Computed values

compound, space group, functional, remark, ΔEf [eV atom⁻¹], experiment
antifluorite Na2S, Fm-3m, r2SCAN meta-GGA, -, -1.29, formation enthalpy = -1.344 eV/atom (298 K)
tetragonal SrInCrO4, #107, rSCAN, not the ground state; doubtful: it includes the strain energy of another functional's geometry, -2.24, -
Hg2SSe, Cm, PET-OMAD-S (machine-learned potential), -, -0.19, -
KRbBi2F8, P2/m, WC, -, -2.77, -